Within PBEsol, η2-AlCu is found to have a density of states within about 0.4 eV of the Fermi level of 0.198 states/eV per atom.

Within LDA, orthorhombic Pd3PtSiGe3 [#44] is found to have a density of states within about 0.4 eV of the Fermi level of 0.239 states/eV per atom.

Within PBE, rhombohedral Mg3ZnN [#166] (remark: doubtful) is found to have a density of states within about 0.4 eV of the Fermi level of 0.294 states/eV per atom.

Within PBE, the point defect N_i× in rhombohedral ZnAl3C3 [#160] (cell size N_atoms = 28) is found to have a density of states within about 0.4 eV of the Fermi level of 0.218 states/eV per atom.

Within PBE, the point defect Ni_Co× in rhombohedral CoNiSi4 [#166] (cell size N_atoms = 24) (remark: doubtful: the average over energy may be far from the value at the Fermi level itself, and can even change the other way) is found to have a density of states within about 0.4 eV of the Fermi level of 0.180 states/eV per atom.

Within PBEsol, Sb substituting for Ge in B20 RhGe [P213] (1 in 16) is found to have a density of states within about 0.4 eV of the Fermi level of 0.326 states/eV per atom.

Within WC, orthorhombic CuSeS [#29] is found to have a density of states within about 0.4 eV of the Fermi level of 0.559 states/eV per atom.

The point defect v_Pd× (12-fold site) in monoclinic Pt3Pd2Ni3Si4 [#6] (cell size N_atoms = 24) was studied in LDA, where its density of states within about 0.4 eV of the Fermi level equals 0.244 states/eV per atom.

Within PBEsol, the point defect Si_W× in orthorhombic W2MoSi6 [#69] (cell size N_atoms = 27) is found to have a density of states within about 0.4 eV of the Fermi level of 0.240 states/eV per atom.

Within PBEsol, the point defect S_N (site 3 of 8) in monoclinic Zr3Ti4NbN8 [#6] (6.25% S-doped) is found to have a density of states within about 0.4 eV of the Fermi level of 0.390 states/eV per atom.

Within PBE, rock-salt ZrN is found to have a density of states within about 0.4 eV of the Fermi level of 0.340 states/eV per atom.

Within r2SCAN+rVV10, the point defect N_i× in orthorhombic Hf7TiC4N4 [#25] (cell size N_atoms = 32) is found to have a density of states within about 0.4 eV of the Fermi level of 0.216 states/eV per atom.

The point defect Fe_Au in fcc Au (1-in-27 replacement) was studied in PBEsol (remark: doubtful), where its density of states within about 0.4 eV of the Fermi level equals 0.384 states/eV per atom.

The point defect v_Mg× in S-phase MgCuAl2 (cell size N_atoms = 32) was studied in r2SCAN, where its density of states within about 0.4 eV of the Fermi level equals 0.273 states/eV per atom.

orthorhombic InGaNAs [#25] was studied in PBEsol, where its density of states within about 0.4 eV of the Fermi level equals 0.250 states/eV per atom and its energy of mixing from Ga2NAs and In2NAs in the P-4m2 structure equals 6.672 meV/atom.

The point defect v_La× in FeB-type LaSi [#62] (cell size N_atoms = 32) was studied in PBEsol (remark: doubtful: the average over energy may be far from the value at the Fermi level itself, and can even change the other way), where its density of states within about 0.4 eV of the Fermi level equals 0.798 states/eV per atom.